Simulation summary

Mn$_{5}$SiC (space group Cmcm, #63) by r2SCAN meta-GGA -> ρλ along the worst axis 38.0 ×10⁻¹⁶ Ω m², degree of spin polarization of the current 31 %
Sr-Pd-Sn compound SrPdSn$_{2}$ (space group R$\bar{3}$m, #166) by r2SCAN meta-GGA -> ρλ along the worst axis 32.8 ×10⁻¹⁶ Ω m²
Ta-Co-Sn compound Ta$_{6}$CoSn$_{2}$ (space group P$\bar{6}$2m, #189) by r2SCAN meta-GGA -> ρλ along the worst axis 32.3 ×10⁻¹⁶ Ω m²
Y3Ni4Sn4 (space group Immm) by r2SCAN meta-GGA -> ρλ along the worst axis 31.6 ×10⁻¹⁶ Ω m²
Ca-Pd-Pt compound Ca$_{2}$PdPt$_{2}$ (space group Immm, #71) by r2SCAN meta-GGA -> ρλ along the worst axis 41.6 ×10⁻¹⁶ Ω m²
Mg5InBi4 (space group C2/m) by r²SCAN+rVV10 -> ρλ along the worst axis 304 ×10⁻¹⁶ Ω m²
W2C (space group Pnnm) by r2SCAN meta-GGA -> ρλ along the worst axis 11.6 ×10⁻¹⁶ Ω m²
Sr-Pd-Pt-In compound SrPdPtIn$_{5}$ (space group Imm2, #44) by r2SCAN meta-GGA -> ρλ along the worst axis 25.9 ×10⁻¹⁶ Ω m²
TaW8 (space group I4/mmm) by r2SCAN meta-GGA -> ρλ along the worst axis 11.6 ×10⁻¹⁶ Ω m²
Ti2Ni3Pd3 (space group Pmmm) by r2SCAN meta-GGA -> ρλ along the worst axis 37.0 ×10⁻¹⁶ Ω m²
Ca-Au-Al compound Ca$_{3}$Au$_{3}$Al$_{8}$ (space group C2/m, #12) by r2SCAN meta-GGA -> ρλ along the worst axis 29.2 ×10⁻¹⁶ Ω m²
hexagonal Ca-Au-Zn-Sn compound Ca2AuZnSn2 (space group P-6m2) by r2SCAN meta-GGA -> ρλ along the worst axis 23.9 ×10⁻¹⁶ Ω m²